{"formula": "InBeN", "sg": "Cmce", "case": "(001) facet, film 10.1 angstroms in thickness", "xc": "r2SCAN", "remark": "doubtful: it includes the strain energy of another functional's geometry", "surface energy [J/m²]": 1.57}
{"formula": "α-potassium acid fluoride", "case": "(100) facet, film 5.6 angstroms in thickness", "xc": "r2SCAN", "surface energy [J/m²]": 0.28}
{"formula": "beta-trigermanium tetranitride", "sg": "P6₃/m", "case": "(0001) facet, film 6.2 angstroms in thickness", "xc": "SevenNet-l3i5 (machine-learned potential)", "surface energy [J/m²]": 1.92}
{"formula": "AlSc₂N₃", "sg": "Immm", "case": "(001) facet, film 18.5 angstroms in thickness", "xc": "PET-MAD-S 1.6 (machine-learned potential)", "surface energy [J/m²]": 3.02}
{"formula": "Nb3B2", "sg": "P4/mbm", "case": "(100) surface, 6.2 Å film", "xc": "PBE", "surface energy [J/m²]": 3.11}
{"formula": "ZnGaPS", "sg": "R3m", "case": "(112̄0) facet, film 7.6 angstroms in thickness", "xc": "PET-MAD-S 1.6+D3(BJ) (machine-learned potential)", "surface energy [J/m²]": 0.87}
{"formula": "chalcopyrite silver gallium ditelluride", "case": "(110) facet, film 8.9 angstroms in thickness", "xc": "LDA", "remark": "doubtful: it includes the strain energy of another functional's geometry", "surface energy [J/m²]": 0.41}
{"formula": "Ni", "sg": "Fm-3m", "case": "(111) surface, 8.1 Å film", "xc": "PBE", "surface energy [J/m²]": 1.91, "measured": "Ni (Fm-3m): mean surface energy 2.28 J/m² (crystal-vapor)"}
{"formula": "fluorite-type cobalt disilicide", "sg": "Fm3̄m", "case": "(111) facet, film 18.4 angstroms in thickness", "xc": "PET-OMat-S (machine-learned potential)", "surface energy [J/m²]": 1.28}
{"formula": "chalcopyrite silver gallium disulfide", "sg": "I4̄2d", "case": "(110) facet, film 4.1 angstroms in thickness", "xc": "PBE", "surface energy [J/m²]": 0.27}
{"formula": "tungsten digermanide", "sg": "I4/mmm", "case": "(001) facet, film 12.3 angstroms in thickness", "xc": "PET-MAD-S 1.6 (machine-learned potential)", "surface energy [J/m²]": 1.33}
{"formula": "L10 NiCu", "sg": "P4/mmm", "case": "(110) surface, 3.5 Å film", "xc": "PBE", "surface energy [J/m²]": 2.19}
{"formula": "NiAg₃", "sg": "Pm3̄m", "case": "(111) facet, film 11.3 angstroms in thickness", "xc": "PBE", "remark": "doubtful: it includes the strain energy of another functional's geometry", "surface energy [J/m²]": 0.88}
{"formula": "CrSi", "sg": "P213", "case": "(001) surface, 11.4 Å film", "xc": "PBEsol", "remark": "doubtful", "surface energy [J/m²]": 2.50}
{"formula": "nickel monoaluminide", "sg": "R3̄m", "case": "(101̄0) facet, film 6.3 angstroms in thickness", "xc": "PBE", "surface energy [J/m²]": 1.41}
{"formula": "β-NaFeO2-type zinc germanium dinitride", "case": "(100) facet, film 8.2 angstroms in thickness", "xc": "revPBE+D3(BJ)", "remark": "doubtful: it includes the strain energy of another functional's geometry", "surface energy [J/m²]": 2.13}
{"formula": "CoPtGeSi", "sg": "Pmn2₁", "case": "(100) facet, film 8.7 angstroms in thickness", "xc": "r2SCAN", "surface energy [J/m²]": 1.90}
{"formula": "LaY", "sg": "R3m", "case": "(112̄0) facet, film 7.4 angstroms in thickness", "xc": "PBE", "surface energy [J/m²]": 0.90}
{"formula": "WP", "sg": "P-6m2", "case": "(11-20) surface, 8.0 Å film", "xc": "revPBE", "remark": "doubtful: it includes the strain energy of another functional's geometry", "surface energy [J/m²]": 2.30}
{"formula": "β-Mn2V2O7", "sg": "C2/m", "case": "(010) surface, 8.5 Å film", "xc": "MACE-MPA-0 (machine-learned potential)", "surface energy [J/m²]": 0.71}
{"formula": "gallium sesquioxide", "sg": "R3̄", "case": "(112̄0) facet, film 5.1 angstroms in thickness", "xc": "PBE+D3", "remark": "doubtful: it includes the strain energy of another functional's geometry", "surface energy [J/m²]": 1.23}
{"formula": "TaW", "sg": "Cmmm", "case": "(010) facet, film 9.3 angstroms in thickness", "xc": "PBE", "surface energy [J/m²]": 2.69}
{"formula": "In₃P₂As", "sg": "P3m1", "case": "(112̄0) facet, film 4.2 angstroms in thickness", "xc": "PBEsol", "remark": "doubtful: it includes the strain energy of another functional's geometry", "surface energy [J/m²]": 0.54}
{"formula": "YHg", "sg": "Pm3̄m", "case": "(110) facet, film 10.4 angstroms in thickness", "xc": "r2SCAN", "surface energy [J/m²]": 1.03}
{"formula": "GeSiCSn", "sg": "R3m", "case": "(112̄0) facet, film 5.6 angstroms in thickness", "xc": "PBEsol", "surface energy [J/m²]": 1.23}
{"formula": "TiNbSiGe", "sg": "Cm", "case": "(010) facet, film 9.1 angstroms in thickness", "xc": "PET-OMat-S (machine-learned potential)", "surface energy [J/m²]": 1.57}
{"formula": "Ta2TiVC4", "sg": "C2/m", "case": "(010) surface, 4.6 Å film", "xc": "PET-OMAD-S (machine-learned potential)", "surface energy [J/m²]": 3.71}
{"formula": "ordered Mg₀.₅Cd₀.₅F₂", "sg": "Cmmm", "case": "(100) facet, film 13.9 angstroms in thickness", "xc": "PET-MAD-S 1.6 (machine-learned potential)", "surface energy [J/m²]": 0.71}
{"formula": "Ga₂AlAsSb₂", "sg": "P3m1", "case": "(112̄0) facet, film 8.6 angstroms in thickness", "xc": "PET-OMat-S (machine-learned potential)", "surface energy [J/m²]": 0.46}
{"formula": "RhPt", "sg": "R-3m", "case": "(11-20) surface, 9.5 Å film", "xc": "PBEsol", "surface energy [J/m²]": 2.56}
{"formula": "ordered AlP₀.₅As₀.₅", "sg": "P3m1", "case": "(112̄0) facet, film 7.9 angstroms in thickness", "xc": "PBE+D2", "remark": "doubtful: it includes the strain energy of another functional's geometry", "surface energy [J/m²]": 0.86}
{"formula": "chalcopyrite magnesium silicon arsenide", "case": "(110) facet, film 12.6 angstroms in thickness", "xc": "WC", "remark": "doubtful: it includes the strain energy of another functional's geometry", "surface energy [J/m²]": 0.74}